With r2SCAN molecular dynamics, we obtain for one impact of a neutral 25 eV Ar atom on initially bare W(110) after adding 14.2 F per nm² (incident along the normal, aimed at a point 0.1 Å from the highest atom, which is F, on a line that passes 0.08 Å from F 1.6 Å above the top and 1.37 Å from W at the top, slab at 0 K, at the moment of the greatest force on the projectile) (remark: one trajectory, not a mean) a force on the projectile of 30.1 eV/Å, a distance from the projectile to the nearest F atom of 1.53 Å, a depth of the projectile (below the host's highest atom, negative above it) of -2.74 Å and a kinetic energy of the projectile of 7.47 eV.
Calculations on the reaction CH3OH* → CH3O* + H* on Rh(111) precovered with 1.3 hfac per nm² (1.57 nm² cell, hfac: hexafluoroacetylacetonate) with harmonic transition-state theory on optB88-vdW//rev-vdW-DF2 (remark: the same calculation in rev-vdW-DF2 missed its lab check on clean surfaces' barriers; the barrier may be too high, as the path starts above the reactants' lowest state) yield a log10 of the forward rate constant in s⁻¹ (200 °C) of 1.8, a log10 of the forward rate constant in s⁻¹ (300 °C) of 3.8, a log10 of the forward rate constant in s⁻¹ (400 °C) of 5.3 and a log10 of the backward rate constant in s⁻¹ (300 °C, per site at unit coverages) of 4.3.